α-Al2S3 (P61): calculated and measured properties

Lattice constant c
- calculated, GGA-PBE: 17.32 Å
- expt.: 17.83 Å (single crystal, X-ray diffraction)

Lattice constant a
- calculated, GGA-PBE: 6.625 Å
- expt.: 6.423 Å (single crystal, X-ray diffraction)
- expt.: 6.491 Å
- expt.: 6.42 Å (hexagonal)

Density
- calculated, HSEsol: 2.35 g/cm³
- calculated, r2SCAN+rVV10: 2.33 g/cm³
- calculated, GGA-PBE: 2.272 g/cm³
- calculated, r²SCAN: 2.28 g/cm³
- expt.: 2.32 g/cm³ (single crystal)
- expt.: 2.37 g/cm³